Q: What does DFT (r2SCAN) give for Cl interstitial migration in cubic diamond (carbon) (path: the lowest for long-range travel, charge -1) (remark: a change of spin could lower the barrier; it may have changed its form; this method missed its lab check)?
A: The diffusion barrier with -2% equibiaxial strain applied in the (001) plane (most favourable orientation) is 2.867 eV and the migration energy at -1% strain under uniaxial stress along [110], most favorable orientation is 2.632 eV.

Task: estimate the DFT (r2SCAN) result for vacancy-mediated Ge diffusion on the Ga sublattice in gallium(III) phosphide (path: the lowest for long-range travel, charge -2) (remark: it may have changed its form; not checked against measurements).
Answer: diffusion barrier with -2% equibiaxial strain applied in the (001) plane (most favourable orientation) 2.132 eV

Q: What does DFT (r2SCAN) give for Co interstitial migration in silicon (path: the lowest for long-range travel, charge 0) (remark: a rival form or path lies close; a doubtful electronic state; it may have changed its form; this method missed its lab check)?
A: The diffusion barrier with -2% equibiaxial strain applied in the (001) plane (most favourable orientation) is 0.316 eV.